{"compound": "CNH6F", "space_group": "R3m, rhombohedral", "method": "HSE06+BSE", "binding energy of the lowest Q = 0 exciton [eV]": 1.975, "lowest dipole-allowed exciton energy [eV]": 6.511, "BSE refractive index at 589 nm": 1.482}
{"compound": "D022 zirconium trialuminide", "method": "HSE06", "electronic density of states near the Fermi level (within about 0.2 eV) [states/eV per atom]": 0.252, "mean magnitude of the group velocity on the Fermi surface [10⁵ m/s]": 8.184}
{"compound": "Pb2La5O12", "space_group": "C2/m, monoclinic", "method": "r²SCAN", "calculated bandgap [eV]": 0.00}
{"compound": "MgGeS3", "space_group": "Pnma", "method": "SG4", "hole effective mass mh* harmonically averaged over directions [m_e]": 0.348, "median energy of optical excitations [eV]": 2.650}
{"compound": "HgZn2Co3Zr3", "space_group": "Amm2, orthorhombic", "system": "-3% biaxial strain in the (001) plane", "method": "HISS", "net magnetic moment μ [μ_B/atom]": 0.39}
{"compound": "CrSrO2", "space_group": "P4/mmm, tetragonal", "method": "SevenNet-l3i5 (machine-learned potential)", "volume per atom [Å³/atom]": 14.4}
{"compound": "ZnSr2F6", "space_group": "I4/mmm, tetragonal", "method": "LDA", "electron effective mass [m_e]": 0.53}
{"compound": "Mn3Si (trimanganese silicide)", "space_group": "P6_3/mmc, hexagonal", "system": "spins up-up-down", "method": "r²SCAN", "electronic density of states near the Fermi level (within about 0.2 eV) [states/eV per atom]": 0.519, "spin polarization P close to the Fermi level [%]": -26.81, "maximum site-projected spin moment [Bohr magnetons]": 3.350, "experiment": "Mn3Si (DO3, Fm-3m): ordered moment = 1.7 μB (for Mn, B site, neutron diffraction)"}
{"compound": "cubic KCdF3", "space_group": "Pm-3m", "method": "HSE06", "remark": "doubtful", "hole effective mass mh* harmonically averaged over directions [m_e]": 1.001}
{"compound": "AlNi6Fe5", "space_group": "Immm, orthorhombic", "method": "PET-OMat-S (machine-learned potential)", "incompressibility [GPa]": 159}
{"compound": "CaTlSbBr6", "space_group": "P312, trigonal", "method": "PET-OMAD-S (machine-learned potential)", "volume per atom [Å³/atom]": 35.9}
{"compound": "Ba6K3SbAs2O3", "space_group": "C2/m, monoclinic", "method": "LDA", "remark": "doubtful: it includes the strain energy of another functional's geometry", "ΔEf [eV atom⁻¹]": -1.75}